Calculated properties

Formula & Case & Functional & Remark & log10 of the equilibrium fractional coverage of the molecular (non-dissociated) precursor state at 250 °C, ignoring its reactions \\
\hline
model SiOCH: methylated a-SiO2, 2.8 Si-CH3 nm⁻², 1.4 OH nm⁻² & bis(ethylcyclopentadienyl)ruthenium adsorbed on a full inhibitor layer of pivalic acid (bound by tBuCOOH + OH* → C5H9O2* + H2O; 0.7 per nm²), lateral cell area 1.45 nm², under 10 Pa of gas & transition-state theory on r2SCAN+rVV10 & not checked against measurements; one patch of a glass that a learned potential made; the slab may have a lower form; with estimated vibrations & -8.0 \\